Q: What does DFT (r2SCAN) give for the (221) surface of HfRh3 (Pm-3m)?
A: The surface energy σ is 2.51 J/m2.